Formula & Method & Remark & Result \\
\hline
isolated V atom adsorbed on bare α-SiO$_2$(0001) terminated by Si–O–Si siloxane bridges & transition-state theory on PBEsol & the same calculation in r2SCAN+rVV10 missed its lab check on barriers; the search for paths was incomplete; a saddle lies slightly off the traced path; the prefactor is assumed, and may be tenfold off & rate per path of hopping in the easiest direction (25 °C) 3.4e+08 s⁻¹; rate per path of hopping in the easiest direction (100 °C) 3.1e+09 s⁻¹; rate per path of hopping in the easiest direction (250 °C) 4.1e+10 s⁻¹; rate per path of hopping in the easiest direction (400 °C) 1.8e+11 s⁻¹ \\
a single Cl adatom on monolayer 1T-HfS2 & transition-state theory on r2SCAN+rVV10 & this method missed its lab check on barriers; the prefactor is assumed, and may be tenfold off & rate per path of hopping in the easiest direction (25 °C) 3.7e+09 s⁻¹; rate per path of hopping in the easiest direction (100 °C) 2e+10 s⁻¹; rate per path of hopping in the easiest direction (250 °C) 1.6e+11 s⁻¹; rate per path of hopping in the easiest direction (400 °C) 5.2e+11 s⁻¹ \\
isolated V adatom on clean Ta-terminated θ-TaN(0001) & transition-state theory on rev-vdW-DF2 & the same calculation in r2SCAN+rVV10 missed its lab check on barriers; only a scale, as the barrier is under 3 kT & rate per path of hopping in the easiest direction (250 °C) 1.3e+11 s⁻¹; rate per path of hopping in the easiest direction (400 °C) 2.3e+11 s⁻¹ \\
Y monomer on Pd(111) & transition-state theory on RPBE with PBEsol's prefactor & the same calculation in r2SCAN+rVV10 missed its lab check on barriers; the slab's magnetism may be an artefact & rate per path of hopping in the easiest direction (25 °C) 5.3e+10 s⁻¹ \\
a single Ni adatom on Ir(111) under 1.5% of biaxial tension & transition-state theory on PBEsol with r2SCAN+rVV10's prefactor & not checked against measurements; functionals disagree on its spin & rate per path of hopping in the easiest direction (25 °C) 8.9e+07 s⁻¹; rate per path of hopping in the easiest direction (100 °C) 7.3e+08 s⁻¹; rate per path of hopping in the easiest direction (250 °C) 8.1e+09 s⁻¹; rate per path of hopping in the easiest direction (400 °C) 3.1e+10 s⁻¹ \\
lone H ad-atom directly on MgO(100), with no layer in between & transition-state theory on HSE06//r2SCAN+rVV10 with r2SCAN+rVV10's prefactor & the same calculation in r2SCAN+rVV10 missed its lab check on barriers & rate per path of hopping in the easiest direction (25 °C) 4.5e+09 s⁻¹; rate per path of hopping in the easiest direction (100 °C) 3.3e+10 s⁻¹; rate per path of hopping in the easiest direction (250 °C) 3.6e+11 s⁻¹; rate per path of hopping in the easiest direction (400 °C) 1.5e+12 s⁻¹ \\
Al monomer on Rh(110) & transition-state theory on r2SCAN+rVV10 with PBEsol's prefactor & this method missed its lab check on barriers; the slab's magnetism may be an artefact & rate per path of hopping in the easiest direction (25 °C) 5.3e+08 s⁻¹; rate per path of hopping in the easiest direction (100 °C) 3e+09 s⁻¹; rate per path of hopping in the easiest direction (250 °C) 2.2e+10 s⁻¹; rate per path of hopping in the easiest direction (400 °C) 6.6e+10 s⁻¹ \\
a single W adatom on Ta(110) with Zr in a quarter of its top layer & transition-state theory on PBEsol with r2SCAN+rVV10's prefactor & not checked against measurements; the added element's arrangement is assumed & rate per path of hopping in the easiest direction (25 °C) 2.3e-15 s⁻¹; rate per path of hopping in the easiest direction (100 °C) 6.6e-10 s⁻¹; rate per path of hopping in the easiest direction (250 °C) 0.0011 s⁻¹; rate per path of hopping in the easiest direction (400 °C) 3.0 s⁻¹ \\
a single Co adatom on Cu(111) with Ge in a quarter of its top layer & transition-state theory on RPBE with r2SCAN+rVV10's prefactor & not checked against measurements; the added element's arrangement is assumed; only a scale, as the barrier is under 3 kT & rate per path of hopping in the easiest direction (100 °C) 1.3e+11 s⁻¹; rate per path of hopping in the easiest direction (250 °C) 2.9e+11 s⁻¹; rate per path of hopping in the easiest direction (400 °C) 4.6e+11 s⁻¹ \\
single Co atom adsorbed on a pseudomorphic Ag bilayer on Mo(110) & transition-state theory on PBEsol with r2SCAN+rVV10's prefactor & not checked against measurements; probably depends on the cell's size; the added element's arrangement is assumed & rate per path of hopping in the easiest direction (25 °C) 1.6e+06 s⁻¹; rate per path of hopping in the easiest direction (100 °C) 3e+07 s⁻¹; rate per path of hopping in the easiest direction (250 °C) 8.4e+08 s⁻¹; rate per path of hopping in the easiest direction (400 °C) 5.3e+09 s⁻¹ \\
single Bi adatom on bare CoSi2(111), ending in a Si-Co-Si trilayer & transition-state theory on RPBE with r2SCAN+rVV10's prefactor & the same calculation in r2SCAN+rVV10 missed its lab check on barriers & rate per path of hopping in the easiest direction (25 °C) 13 s⁻¹; rate per path of hopping in the easiest direction (100 °C) 2200 s⁻¹; rate per path of hopping in the easiest direction (250 °C) 760000 s⁻¹; rate per path of hopping in the easiest direction (400 °C) 1.9e+07 s⁻¹ \\
single Os adatom on monolayer WSe$_2$ & transition-state theory on HSE06//r2SCAN+rVV10 with r2SCAN+rVV10's prefactor & the same calculation in r2SCAN+rVV10 missed its lab check on barriers; the adatom is metastable, as it's lower once it enters or rearranges the surface; assumes that the spin changes freely along the path & rate per path of hopping in the easiest direction (25 °C) 0.0065 s⁻¹; rate per path of hopping in the easiest direction (100 °C) 8.7 s⁻¹; rate per path of hopping in the easiest direction (250 °C) 32000 s⁻¹; rate per path of hopping in the easiest direction (400 °C) 3e+06 s⁻¹ \\
a single F adatom on monolayer 1T-PtSe2 & transition-state theory on HSE06//r2SCAN+rVV10 with r2SCAN+rVV10's prefactor & the same calculation in r2SCAN+rVV10 missed its lab check on barriers; may depend on the cell and k-mesh & rate per path of hopping in the easiest direction (25 °C) 320 s⁻¹; rate per path of hopping in the easiest direction (100 °C) 37000 s⁻¹; rate per path of hopping in the easiest direction (250 °C) 8.5e+06 s⁻¹; rate per path of hopping in the easiest direction (400 °C) 1.7e+08 s⁻¹ \\
a single O adatom on bare TaC(100) & transition-state theory on RPBE with r2SCAN+rVV10's prefactor & the same calculation in r2SCAN+rVV10 missed its lab check on barriers & rate per path of hopping in the easiest direction (25 °C) 1.6e-11 s⁻¹; rate per path of hopping in the easiest direction (100 °C) 8.2e-07 s⁻¹; rate per path of hopping in the easiest direction (250 °C) 0.20 s⁻¹; rate per path of hopping in the easiest direction (400 °C) 190 s⁻¹ \\
isolated Mo adatom on Au(111) under 1.5% biaxial compressive strain & transition-state theory on r2SCAN+rVV10 & not checked against measurements; the adatom is metastable, as it's lower once it enters or rearranges the surface; only a scale, as the barrier is under 3 kT & rate per path of hopping in the easiest direction (25 °C) 2.1e+11 s⁻¹; rate per path of hopping in the easiest direction (100 °C) 3.2e+11 s⁻¹; rate per path of hopping in the easiest direction (250 °C) 5.2e+11 s⁻¹; rate per path of hopping in the easiest direction (400 °C) 6.7e+11 s⁻¹ \\
isolated platinum adatom supported on monolayer hexagonal BN & transition-state theory on PBEsol with r2SCAN+rVV10's prefactor & the same calculation in r2SCAN+rVV10 missed its lab check on barriers & rate per path of hopping in the easiest direction (25 °C) 0.084 s⁻¹; rate per path of hopping in the easiest direction (100 °C) 40 s⁻¹; rate per path of hopping in the easiest direction (250 °C) 44000 s⁻¹; rate per path of hopping in the easiest direction (400 °C) 2.1e+06 s⁻¹ \\